Computed values

When an O atom (bonded to 2 In and 2 Zn; 3.32 Å from the defect) at interstitial H (charge -1; as a hydroxyl; nearest metals Ga at 2.5 Å, Ga at 2.5 Å, Ga at 2.8 Å, Ga at 2.9 Å and In at 3.0 Å) in InGaZnO$_4$ in the amorphous phase is calculated with HSE06 on r2SCAN geometries (remark: such values missed their lab check; a learned potential made the glass; metals trap two of the electrons, and in HSE06 such forms are almost never as stable as charge +1; includes a lasting rearrangement of the glass), the nuclear quadrupole coupling constant C_Q of ¹⁷O is 2.27 MHz.